Calculated properties

sphalerite (zinc sulfide) | PBEsol | calculated maximum gap around the Fermi energy 2.249 eV | calculated E_LUMO − E_HOMO 2.249 eV [measured: band gap = 3.7 eV (zincblende, 300 K)]
In2GaSe2S (Cm), sheet, 1 layer | SevenNet-l3i5+D3(BJ) (machine-learned potential) | cleavage energy E_cl 0.27 J m-2
(010)-oriented monoclinic MoVLi2O4 surface (C2/m), 6.9 Å film | PBEsol | magnetization M 0.05 μB/atom
RhCo (C2/m) | MACE-MPA-0 (machine-learned potential) | atomic volume 12.8 Å^3/atom